Computed values

DFT-r2SCAN predicts that HfCuGaAl [Pmmm] has a ΔEf of -0.40 eV per atom.

SevenNet-l3i5 (machine-learned potential) predicts that CuHfAs₂ [R-3m] (remark: doubtful: it relaxed to a cell whose proportions differ from the given one's by over 8%) has a ΔEf of -0.38 eV per atom.

DFT-PBEsol gives La₂AlSn [Amm2] a ΔEf of -0.61 eV per atom.

rVV10 predicts that C₂H₃AgClN [P2₁/m] has a ΔEf of -0.12 eV per atom.